Simulation summary

We ran r2SCAN meta-GGA on IrRhCo6 (P-6m2) and found that its average Bader charge of Co is 0.22 e, its average Bader charge of Rh is -0.48 e and its average Bader charge of Ir is -0.82 e.

We ran r2SCAN meta-GGA on Ru3WTa6 (P21/m) and found that its average Bader charge of Ta is 0.76 e, its average Bader charge of W is -0.81 e and its average Bader charge of Ru is -1.25 e.

We ran r2SCAN+rVV10 on C16H16Au2Cl4CuN10 (C2/m) and found that its average Bader charge of Cu is 1.25 e, its average Bader charge of Au is 0.84 e, its average Bader charge of C is 0.63 e, its average Bader charge of N is -1.34 e, its average Bader charge of H is 0.12 e and its average Bader charge of Cl is -0.38 e.

When CaYAuGa (P4mm) is calculated with r2SCAN meta-GGA, the average Bader charge of Ca is 1.36 e, the average Bader charge of Y is 1.63 e, the average Bader charge of Au is -1.64 e and the average Bader charge of Ga is -1.34 e.

When terbium oxyselenide (P-3m1) is calculated with r2SCAN meta-GGA, the average Bader charge of Tb is 2.08 e, the average Bader charge of O is -1.41 e and the average Bader charge of Se is -1.34 e.

We ran r2SCAN+U on Co2MgBaF8 (P-1) and found that its average Bader charge of Ba is 1.74 e, its average Bader charge of Mg is 1.80 e, its average Bader charge of Co is 1.52 e and its average Bader charge of F is -0.82 e.

We ran r2SCAN+rVV10 on SnGaIn2Se6 (C2/c) and found that its average Bader charge of In is 1.18 e, its average Bader charge of Ga is 1.05 e, its average Bader charge of Sn is 1.09 e and its average Bader charge of Se is -0.75 e.

When chromium monoboride (Pnma) is calculated with r2SCAN meta-GGA, the average Bader charge of Cr is 0.86 e and the average Bader charge of B is -0.86 e.

We ran r2SCAN meta-GGA on Au3Cu8 (C2/m) and found that its average Bader charge of Cu is 0.21 e and its average Bader charge of Au is -0.56 e.

We ran r2SCAN meta-GGA on In2Au5Sb2 (P-1) and found that its average Bader charge of Au is -0.53 e, its average Bader charge of In is 0.81 e and its average Bader charge of Sb is 0.52 e.

When In7Ba (P4/mmm) is calculated with r2SCAN meta-GGA, the average Bader charge of Ba is 1.29 e and the average Bader charge of In is -0.18 e.

We ran r2SCAN meta-GGA on Ti6C4Bi (Cmcm) and found that its average Bader charge of Ti is 1.52 e, its average Bader charge of C is -1.97 e and its average Bader charge of Bi is -1.24 e.